Within transition-state theory on optB88-vdW//r2SCAN+rVV10, tricarbonyl(trimethylenemethane)ruthenium adsorbed on β-Si3N4(0001) with surface group densities of 6.0 nm⁻² (OH) and 6.0 nm⁻² (NH) (1.50 nm² cell, gas at 10 Pa) (remark: not checked against measurements; the slab has a lower form) is found to have a log10 θ_mol,eq (fractional, non-reactive) at 250 °C of -7.4.
Within transition-state theory on HSE06-D3(BJ)//r2SCAN+rVV10, bis(ethylcyclopentadienyl)ruthenium adsorbed on a full inhibitor layer of butylphosphonic acid (bound by BuPO3H2 + OH* → PC4H10O3* + H2O; 0.7 per nm²) on amorphous SiO2 with a methylated surface, used as a model of SiOCH, having 2.8 Si-CH3 and 1.4 OH per square nanometer (1.45 nm² cell, gas at 10 Pa) (remark: not checked against measurements; one patch of a glass that a learned potential made; the slab may have a lower form; with estimated vibrations) is found to have a log10 θ_mol,eq (fractional, non-reactive) at 250 °C of -5.5.